hydroxylated (101) face of α-cristobalite (SiO2) bearing 4.9 Q³ silanols per nm², etch step (*O)ZrF3 + HF(g) → *OH + ZrF4(g) (HF breaking the last Zr-O back bond; once the site has reacted with 2 HF; Zr in place of the reacting Si atom; the site also has a dative bond to *OH), supercell cross-section 1.63 nm² by HSE06-D3(BJ)//r2SCAN+rVV10 with a ωB97M-V cluster correction (remark: r2SCAN+rVV10 missed its lab check on barriers; the saddle may be that of another motion) => intrinsic activation barrier (referenced to the adsorbed reactants) 0.74 eV, E(TS) − E(separated reactants) 0.21 eV, reverse energy barrier ΔE‡ relative to an intermediate 0.95 eV, overall Ea (max. rise from any state to a later one, incl. desorption) 1.81 eV